| crystal | space group | case | theory | remark | result | expt. |
|---|---|---|---|---|---|---|
| L12 Fe₃Ni(111) | - | 8.1 Å thick layer | DFT-PBEsol | - | surface energy 2.6 J/m2 | - |
| theta-Al₂O₃ | - | - | HSE06@PBE | - | calculated band gap 6.3 eV | band gap 7.4 eV (θ) |
| C3 Hf1 Nb1 W2(112̄0) | R3m, no. 160 | 7.9 Å thick layer | DFT-PBE | - | mean distance to the nearest neighbour 2.091 Å; distance between the film's outermost nuclei 6.420 Å; shortest distance between two atoms 2.006 Å | - |
| Mn1 O4 Se1 | Cmcm, no. 63 | neutral Mn-on-Se antisite defect (Mn_Se), supercell of 36 atoms | r2SCAN+rVV10 | not the ground state | net spin moment of the cell 31 μB; largest spin moment on one atom 3.953 μB | - |
| GeSb2Te4 | R3m | sheet, 1 layer | r2SCAN+rVV10 | doubtful | ionization energy 4.7 eV | - |
| In4 S3 Se1 | Pm3̄m, no. 221 | - | DFT-PBEsol | - | density of states within about 0.4 eV of the Fermi level 0.442 states/eV per atom; shear modulus (Hill average) 15.01 GPa; Young's modulus (Hill average) 41.76 GPa; Poisson's ratio (Hill average) 0.391; longitudinal speed of sound in a polycrystal 3.796 km/s; transverse speed of sound in a polycrystal 1.603 km/s | - |
| Ba1 N8 O1 Si6 | Cm, no. 8 | Al incorporated on the Si sublattice (Al_Si) (next to 3 N and 1 O), 1 out of 12 | DFT (r2SCAN) | - | substitution energy 1.6 eV | - |
| C1 Ge3 | P3̄m1, no. 164 | As incorporated on the Ge sublattice (As_Ge) (next to 4 Ge), 1 out of 24 | PBE+D3(BJ) | - | density of states within about 0.4 eV of the Fermi level 0.186 states/eV per atom | - |
| orthorhombic PtSi(100) | - | 11.2 Å thick layer | DFT-PBEsol | - | work function 5.1 eV | PtSi (Pnma): work function 4.97 eV |
| Hf1 N4 Zr3 | P6̄m2, no. 187 | C incorporated on the N sublattice (C_N) (next to 3 Hf and 3 Zr), 1 out of 16 | DFT (r2SCAN) | doubtful | substitution energy 2.0 eV | - |
| Mo1 S2 Se2 W1 | Pm, no. 6 | freestanding sheet, 1L | HSE06@PBE | - | electron affinity 3.6 eV | - |
| Ni2PAs | C2/m | (010) surface, 7.0 Å film | RPBE | - | calculated band gap 0.0 eV | - |